{"formula": "LiLu2AgO4", "sg": "P-3m1", "xc": "r2SCAN+rVV10, without spin-orbit coupling, averaged at 300 K, over all directions", "avg. mh* [mₑ]": 2.47}
{"formula": "Y3ScO6", "sg": "Ia-3", "xc": "derived from the study of a defect (r2SCAN, against HSE06's band edges), and from the study of self-trapping (r2SCAN, with the carrier's self-interaction removed)", "ΔE for replacing h⁺ with H⁺ [eV]": -1.53}
{"formula": "Na2O2", "sg": "#64", "xc": "HSE06", "calculated bandgap [eV]": 4.5}
{"formula": "Ba2Zn2As2O", "sg": "#115", "xc": "HSE06", "calculated bandgap [eV]": 0.8}
{"formula": "SbAsO3", "sg": "Cc", "xc": "r2SCAN+rVV10", "E_f [eV/atom]": -1.4}
{"formula": "Ta2O5", "sg": "#62", "xc": "HSE06", "calculated bandgap [eV]": 4.5, "measured": "Ta2O5 (phase not stated): band gap 4.2 eV (300 K)"}
{"formula": "SmPd2Pb (001)", "sg": "#51", "xc": "RPBE", "ΔE_CH3* (RPBE) [eV]": 0.98}
{"formula": "ordered Bi2Te0.5S2.5", "sg": "#10", "xc": "r2SCAN+rVV10", "E_f [eV/atom]": -0.3}